Simulation summary

Within B3LYP-D4/C-PCM with no outer waters, the neutral complex [Ba(HPO4)(H2O)7] in water (distorted dodecahedral, singlet, ligand bound by 1 phosphoryl O, protonated at phosphoryl O; ligand, in any protonation state: phosphate) is found to have a Ba–O_phosphoryl distance of 2.685 Å, a length of the shortest Ba–OH₂ bond of 2.805 Å and a length of the longest barium–water bond of 2.912 Å.